[transition-state theory on r2SCAN+rVV10] pristine Ru(10-10), HfCl4 adsorbed on a full inhibitor layer of aniline (bound by aniline → C6H6N* + ½ H2; 3.3 per nm²), less one molecule per cell,, lateral cell area: 0.92 nm² (remark: not checked against measurements; r2SCAN+rVV10's magnetism here may be an artefact; with estimated vibrations): Arrhenius E_des for intact molecular desorption at 250 °C = 1.66 eV, log10 A (s⁻¹), molecular desorption, 250 °C = 17.9, log10 of the rate coefficient for molecular desorption in s⁻¹ at 150 °C = -1.9, log10 of the rate coefficient for molecular desorption in s⁻¹ at 250 °C = 1.9, log10 of the rate coefficient for molecular desorption in s⁻¹ at 350 °C = 4.4
[rev-vdW-DF2//r2SCAN+rVV10] amorphous HfO2 with 6.7 OH per nm², reaction O-H* + Hf(NEtMe)4 → O-Hf(NEtMe)3* + HNEtMe (Hf(NEtMe)4 = tetrakis(ethylmethylamido)hafnium), 1.19 nm² cell (remark: r2SCAN+rVV10 missed its lab check on barriers; one patch of a glass that a learned potential made): ΔE‡ relative to the separated reactants = -1.76 eV
[rev-vdW-DF2//r2SCAN+rVV10] pristine Cu(111), reaction Ir(MeCp)(chd) → C12H14Ir* + H* (by C-H scission; Ir(MeCp)(chd) = (1,3-cyclohexadiene)(methylcyclopentadienyl)iridium), lateral cell area: 0.88 nm² (remark: r2SCAN+rVV10 missed its lab check on barriers): ΔE‡ (from the adsorbed state) = 1.15 eV, ΔE‡ relative to the separated reactants = 0.48 eV
[r2SCAN+rVV10] bare W(110), tris(tert-butoxy)(hydroxy)silane adsorbed on a full inhibitor layer of butanethiol (bound by BuSH → C4H9S* + ½ H2; 6.1 per nm²), less one molecule per cell,, 1.48 nm² cell (remark: not checked against measurements; the reference layer relaxed to a lower form): adsorption energy for molecular (undissociated) adsorption, negative if favorable = -0.75 eV